Computed values

HSE06 predicts that Li2O9Ti4 (space group P-3c1, trigonal) has a computed band-gap energy of 4.62 eV.